Simulation summary

* TaSi4C5 [No. 156], substitutional arsenic impurity at the carbon site (site 5 of 5), 1 out of 20: PBE density of states within about 0.4 eV of the Fermi level 0.193 states/eV per atom
* HfTiCN [No. 123], substitutional zirconium impurity at the hafnium site, doped with 25% zirconium, biaxially strained by +0.5% in the ordered crystal's own (001) plane: rSCAN density of states within about 0.4 eV of the Fermi level 0.274 states/eV per atom
* hcp Mg [P63/mmc], neutral Mg vacancy, 36-atom cell: r2SCAN density of states within about 0.4 eV of the Fermi level 0.369 states/eV per atom
* fcc Ir [No. 225]: PW91 density of states within about 0.4 eV of the Fermi level 0.872 states/eV per atom
* Mo3WN4 [No. 164], substitutional niobium impurity at the tungsten site, 1 out of 4: RPBE density of states within about 0.4 eV of the Fermi level 0.414 states/eV per atom
* Ta4C3 [R3m], Cl substituting for C (site 1 of 3), 1 in 12: r2SCAN density of states within about 0.4 eV of the Fermi level 0.353 states/eV per atom
* ThP [Pm-3m]: r2SCAN+D4 density of states within about 0.4 eV of the Fermi level 0.652 states/eV per atom
* VTiC2 [No. 123], neutral missing carbon atom (next to 4 Ti and 2 V), calculated in a cell of 32 atoms: r2SCAN density of states within about 0.4 eV of the Fermi level 0.384 states/eV per atom
* Bi2SnZn [No. 160], neutral missing bismuth atom (next to 3 Sn and 1 Zn), calculated in a cell of 28 atoms: PBE density of states within about 0.4 eV of the Fermi level 0.388 states/eV per atom
* MoTaN2 [No. 156], substitutional carbon impurity at the nitrogen site (site 4 of 4), 25% C substitution: r2SCAN density of states within about 0.4 eV of the Fermi level 0.327 states/eV per atom
* AlInTi6C2 [No. 123], substitutional silicon impurity at the aluminum site, 1 out of 4: PBEsol density of states within about 0.4 eV of the Fermi level 0.676 states/eV per atom
* PtPdSi2 [Pmn21], neutral Si vacancy (site 2 of 2), 32-atom cell: PBEsol density of states within about 0.4 eV of the Fermi level 0.249 states/eV per atom